crystal & space group & theory & C44 [GPa] & C55 [GPa] & C66 [GPa] & C15 [GPa] & C25 [GPa] & C35 [GPa] \\
\hline
CuZnAuF6 & C2/c & r²SCAN & 30.2 & 20.6 & 14.7 & 3.0 & 17.6 & 16.0 \\